Computed values

[HSE06 hybrid DFT] (110)-oriented CrRh surface (#123), 11.1-Å-thick slab: work function = 4.5 eV